Calculated properties

At the PBEsol on r²SCAN geometries level, Bi at an Nb site in a-Ni₆₀Nb₄₀ (mean across local environments, one per site) (remark: the same calculation in r2SCAN missed its lab check; a learned potential made the glass; only 1 site gave a value; sites were chosen for an easy hop of the host's atom) shows a relative activation energy for vacancy hopping vs Nb (barrier difference less binding) of -0.57 eV.